We ran r2SCAN+SOC on Co4N in Pm-3m (+2.4% biaxial strain in the (001) plane) and found that its calculated Eg is 0.0 eV.